DFT results

[r2SCAN with semicore states] InGaZnO4 (amorphous, quench rate = 270 K/ps), O atom (bonded to 3 Ga and 1 Zn at 1.91 to 2.12 Å), defect-free quenched configuration #8 (remark: such values missed their lab check; a learned potential made the glass): quadrupole coupling C_Q of ¹⁷O = -3.24 MHz